Computed values

H5P3O10 in P1, no spin; r²SCAN+rVV10; average volume per atom 10.2 Å3/atom
rhombohedral LuCo₃ in R3̄m, No. 166; r2SCAN; maximum on-site magnetic moment 1.85 μ_B; Js 0.88 T; absolute spin polarisation at the Fermi level 63 %; energy of the lowest non-ferromagnetic order relative to the ferromagnetic state 68 meV per magnetic atom
CaCrSiO4 in F222; r²SCAN+rVV10; average volume per atom 11.7 Å3/atom
trigonal Bi₂Zn₃Te₆ in P31m, No. 157; r²SCAN+D4; density 6.53 g/cc; energy above the convex hull of competing phases 70 meV atom⁻¹
Fe7P in Im-3m; r2SCAN; E_f -0.09 eV atom⁻¹
rhombohedral MgNi₆O₇ in R3̄, No. 148; r²SCAN+U; maximum on-site magnetic moment 1.66 μ_B; Js 0.00 T; energy of the lowest non-ferromagnetic order relative to the ferromagnetic state -93 meV per magnetic atom
GeTe2 in P42/nmc; r²SCAN+rVV10; density 5.64 g/cc; cohesive energy 3.01 eV atom⁻¹; D(EF) 0.148 per eV per atom
CsMg4Bi3 in P4/mmm; PBE; average volume per atom 34.7 Å3/atom